Calculated properties

Formula, System, Functional, Remark, Result
"hydrogen interstitial (H_i) in low-density amorphous InGaZnO4, density 4.75 g/cc", mean value over the sites, HSE06 + transition-state theory with r2SCAN prefactors, a learned potential made the glass; not checked against measurements; in r2SCAN it would probably ionise first at some sites; a larger cell would probably lower r2SCAN's barrier at some sites, "log10 of the hop rate (s⁻¹) for the lowest-barrier jump of metal-bound H to form a hydroxyl, charge state -1, 100 °C -1.8; log10 of the hop rate (s⁻¹) for the lowest-barrier jump of metal-bound H to form a hydroxyl, charge state -1, 250 °C 2.5; log10 of the hop rate (s⁻¹) for the lowest-barrier jump of metal-bound H to form a hydroxyl, charge state -1, 400 °C 4.9"
two H trapped at one O vacancy in amorphous In–Ga–Zn–O with an In:Ga:Zn cation ratio of 2:1:3, mean value over the sites, r2SCAN + transition-state theory, a learned potential made the glass; not checked against measurements, "log10 hopping rate [s⁻¹], easiest (lowest-Ea) H hop among metals, charge 0, 100 °C 2.4; log10 hopping rate [s⁻¹], easiest (lowest-Ea) H hop among metals, charge 0, 250 °C 5.5; log10 hopping rate [s⁻¹], easiest (lowest-Ea) H hop among metals, charge 0, 400 °C 7.1"
two H trapped at one O vacancy in amorphous In–Ga–Zn–O with an In:Ga:Zn cation ratio of 5:1:6, mean value over the sites, HISS + transition-state theory with r2SCAN prefactors, a learned potential made the glass; not checked against measurements; a larger cell would probably lower r2SCAN's barrier at some sites, "log10 of the per-second rate, lowest barrier, for 2 M–H → M–H + hydroxyl at charge 0 and 100 °C -5.9; log10 of the per-second rate, lowest barrier, for 2 M–H → M–H + hydroxyl at charge 0 and 250 °C -0.4; log10 of the per-second rate, lowest barrier, for 2 M–H → M–H + hydroxyl at charge 0 and 400 °C 2.7"
an O vacancy holding two H in amorphous Ga-Zn oxide (Ga:Zn = 1:1), mean over sites, HSE06 + transition-state theory with r2SCAN prefactors, a learned potential made the glass; not checked against measurements, "log10 of the lowest-barrier hop rate per second, two H on metals → H2, charge 0, 100 °C -5.0; log10 of the lowest-barrier hop rate per second, two H on metals → H2, charge 0, 250 °C 0.3; log10 of the lowest-barrier hop rate per second, two H on metals → H2, charge 0, 400 °C 3.3"
two H trapped at one O vacancy in amorphous In–Ga–Zn–O with an In:Ga:Zn cation ratio of 3:2:1, mean value over the sites, r2SCAN + transition-state theory, a learned potential made the glass; not checked against measurements; in r2SCAN it would probably ionise first at some sites, "log10 of the per-second rate, lowest barrier, for 2 M–H → M–H + hydroxyl at charge 0 and 100 °C -3.1; log10 of the per-second rate, lowest barrier, for 2 M–H → M–H + hydroxyl at charge 0 and 250 °C 1.5; log10 of the per-second rate, lowest barrier, for 2 M–H → M–H + hydroxyl at charge 0 and 400 °C 4.1"